Calculations on an isolated neutral He–Ba atom pair (lowest electronic state found, the interaction energy over the bare nuclei's repulsion) with scalar-relativistic r²SCAN (remark: not checked against measurements) yield a screening function at r = 0.8 Å of 0.0346, a screening function at r = 0.9 Å of 0.0260, a screening function at r = 1 Å of 0.0200, a screening function at r = 1.1 Å of 0.0157, a screening function at r = 1.2 Å of 0.0123 and a screening function at r = 1.3 Å of 0.00968.
With scalar-relativistic r²SCAN, we obtain for an isolated neutral Mn–Ir atom pair (lowest electronic state found, the interaction energy over the bare nuclei's repulsion) (remark: not checked against measurements; lacks spin-orbit coupling, which matters here) a screening function at r = 1.6 Å of 0.000190, a screening function at r = 1.8 Å of -5.99e-05 and a screening function at r = 2 Å of -0.000175.
With scalar-relativistic r²SCAN, we obtain for an isolated neutral N–O atom pair (lowest electronic state found, the interaction energy over the bare nuclei's repulsion) (remark: not checked against measurements) a screening function at r = 0.05 Å of 0.718, a screening function at r = 0.07 Å of 0.643, a screening function at r = 0.1 Å of 0.550, a screening function at r = 0.125 Å of 0.484, a screening function at r = 0.15 Å of 0.426 and a screening function at r = 0.2 Å of 0.333.
Calculations on an isolated pair of neutral Rh and I atoms (lowest electronic state found, the interaction energy over the bare nuclei's repulsion) with scalar-relativistic r²SCAN (remark: not checked against measurements) yield a screening function at r = 1.4 Å of 0.00182, a screening function at r = 1.5 Å of 0.00121, a screening function at r = 1.6 Å of 0.000770, a screening function at r = 1.8 Å of 0.000244, a screening function at r = 2 Å of -1.62e-05 and a screening function at r = 2.2 Å of -0.000142.